Task: estimate the r²SCAN+D3(BJ) result for ordered Hg₀.₅Cd₀.₅S₀.₅Te₀.₂₅Se₀.₂₅ (P4/mmm, no. 123).
Answer: heat of formation -0.32 eV per atom

Task: estimate the TM result for SrCu2SbF8 (P-1) (remark: doubtful: it includes the strain energy of another functional's geometry).
Answer: heat of formation -2.33 eV per atom

Task: estimate the hybrid DFT (HSE06) result for MnNi₃Te₂Se₂ (Cmm2, no. 35).
Answer: heat of formation -0.02 eV per atom

Task: estimate the SevenNet-0 (machine-learned potential) result for TiCo₂Ni (I-4m2, no. 119).
Answer: heat of formation -0.34 eV per atom

Task: estimate the DFT (PBEsol) result for Pt₅CuP (P4/mmm, no. 123).
Answer: heat of formation -0.26 eV per atom

Q: What does DFT (LDA) give for RhSi (rhodium silicide) (C2/m, no. 12) (remark: doubtful: it includes the strain energy of another functional's geometry)?
A: The heat of formation is -0.81 eV per atom.
Measurements on RhSi (P213) find a formation enthalpy of -122.17 kJ/mol.

Q: What does DFT (LDA) give for CuO (Cmce) (started as Cmc21) (remark: doubtful: it includes the strain energy of another functional's geometry)?
A: The heat of formation is -0.61 eV per atom.
In the lab, CuO (monoclinic, C2/c) shows a formation enthalpy of -155.2 kJ/mol (298 K).

Q: What does DFT (PBEsol) give for MnCo₂Pt₉ (P4/mmm, no. 123)?
A: The heat of formation is -0.13 eV per atom.

Task: estimate the SevenNet-l3i5 (machine-learned potential) result for CaPdAgSn₂ (F222, no. 22) (ordered F222 structure).
Answer: heat of formation -0.47 eV per atom

Q: What does r²SCAN+SOC give for Bi5SiS5 (C2/m) (remark: doubtful: it includes the strain energy of another functional's geometry)?
A: The heat of formation is -0.11 eV per atom.

Q: What does PET-OMat-S (machine-learned potential) give for RbLiIrCl₆ (P-31c, no. 163)?
A: The heat of formation is -1.29 eV per atom.

Task: estimate the DFT (PBEsol) result for Y₂Ir₂Co (Immm, no. 71).
Answer: heat of formation -0.57 eV per atom